DFT results

According to r2SCAN+rVV10, amorphous silicon-carbon (57 at.% Si and 43 at.% C, mass density 2.589 g cm⁻³) (remark: a learned potential made the glass) has an optical dielectric constant of 10.6 and a static dielectric constant of 15.3.
According to r2SCAN+rVV10, a-TiAlOx (Ti:Al = 79:21) (remark: a learned potential made the glass) has an optical dielectric constant of 5.00 and a static dielectric constant of 24.7.